Calculated properties

Crystal  Space group  Case  Functional  Remark  Result  observed
WMoTe3S  -  sheet  HSE06  -  calculated VBM–CBM gap 1.56 eV  -
Li (lithium metal)  #225  -  r2SCAN  -  density of states N(E) averaged over approximately EF ± 0.2 eV 0.457 states/eV per atom; Fermi velocity averaged over the Fermi surface 8.794 10⁵ m/s  -
Ge2Sc2Se5  #164  isolated sheet, 1 layer  rev-vdW-DF2  -  VBM depth below vacuum 6.03 eV  -
ordered SrCaSi0.5Ge0.5  #31  -  PW91  doubtful: it includes the strain energy of another functional's geometry  formation energy -0.56 eV/atom  -
rutile vanadium dioxide  #136  (1 0 0) surface, 6.8 Å film  PBEsol  -  surface energy 0.78 J/m2  -
GaN (gallium nitride)  -  film, in (110) orientation,, about 11 Å thick, with B for the outermost Ga  PBE0@PBE  -  calculated minimum vertical band gap 3.606 eV  -
NbSiC2  #156  N on the C site (next to 3 Si), 1 in 16  MACE-MPA-0 (machine-learned potential)  -  ΔE_sub -1.38 eV  -
wurtzite cadmium sulphide  -  In on the Cd site, under -0.8% of biaxial strain in the (0001) plane, 1 in 18  PBEsol  -  calculated widest gap in the density of states around EF 0.832 eV; calculated E_LUMO − E_HOMO 0.000 eV  undoped CdS (hexagonal, P63mc): band gap 2.42 eV
rock-salt TiN  Fm-3m  (001) surface, 12.7 Å film  PBEsol  doubtful: it includes the strain energy of another functional's geometry  surface energy 1.51 J/m2  -
BaH2  Pnma  (100) surface, 9.9 Å film  SCAN  -  E_vac − E_CBM 1.78 eV  -
YLuF6  P2/m  -  PBEsol  -  a 4.267 Å; b 3.861 Å; unit cell dimension c 6.688 Å  -
Al2PAs  R3m  neutral Al vacancy (next to 4 P), 32-atom cell  PBE+D3(BJ)  doubtful: the cell, or its vacuum, may be too small for this result  total spin moment per cell 0.997 μB; maximum site-projected spin moment 0.510 μB  -
Sc2ZnAl  #225  (1 1 0) surface, 9.4 Å film  BLYP  doubtful: it includes the strain energy of another functional's geometry  surface energy 1.10 J/m2  -
Ge3C2S2  #143  neutral vacant Ge site (3-fold site), 28-atom cell  PBEsol  -  mean outward displacement of first-shell atoms from the defect site -0.458 Å  -
IrPtSi2  #26  (0 1 0) surface, 18.1 Å film  PET-OMAD-S (machine-learned potential)  -  surface energy 2.36 J/m2  -
TlBiSe2 (thallium bismuth selenide)  #166  (11-20) surface, 8.6 Å film  PBE  -  E_vac − E_CBM 3.52 eV  -